First-principles data

Pb1 Te4 Zn3 in #215 | TM | mixing energy relative to ZnTe and PbTe in the F$\bar{4}$3m structure: 89.58 meV per atom